Computed values

Pd at the Mo(110)/TiN(111) coincidence interface with Ti-terminated TiN, 0.98 nm² of interface per solute atom, surface cell ratio 14:13, relative rotation 0.8°, residual TiN strain 0.2% / -2.7%
functional: r²SCAN
remark: not checked against measurements; an idealized interface, with no sites tried inside the TiN
free-surface segregation energy of a solute from a substitutional site in bulk Mo to the TiN fracture surface (negative if bound): -1.58 eV

Pd segregant at the coincidence interface between Mo(110) and β-Si$_3$N$_4$(0001), 1.05 nm² of interface per solute atom, surface cell ratio 15:2, relative rotation 19.5°, residual Si$_3$N$_4$ strain 3.6% / 1.5%
functional: r²SCAN
remark: not checked against measurements; an idealized interface, with no sites tried inside the Si3N4; the fracture surfaces are metastable
free-surface segregation energy of a substitutional solute in molybdenum, segregated to the Mo fracture surface (negative if bound): -1.36 eV

Ga at the Σ17 (530)[001] symmetric tilt grain boundary in bcc Mo, one solute atom per 0.87 nm²
functional: r²SCAN
remark: not checked against measurements
surface binding energy of the solute relative to a substitutional site in bulk Mo, negative for binding, at the most stable site on either fracture surface: -1.80 eV

Ge at the Mo(110)/Si-terminated 3C-SiC(111) coincidence interface, 0.84 nm² of interface per solute atom, surface cell ratio 6:5, relative rotation 19.5°, residual SiC strain 2.3% / 0.2%
functional: r²SCAN
remark: not checked against measurements; an idealized interface, with no sites tried inside the SiC; includes a transfer of charge that parted faces wouldn't have
free-surface segregation energy of a solute from a substitutional site in bulk Mo to the SiC fracture surface (negative if bound): -1.23 eV